Formula & Space group & System & Functional & Remark & Result \\
\hline
tetragonal Ag3Pt & I4/mmm, no. 139 & (100) slab, 8.1 Å film & HSE06 & - & calculated energy gap 0.00 eV \\
rhombohedral PtTe & R-3m, no. 166 & Zr substitutional on Pt, 1 in 14 & HSE06 & doubtful: it includes the strain energy of another functional's geometry & energy of substitution -0.74 eV \\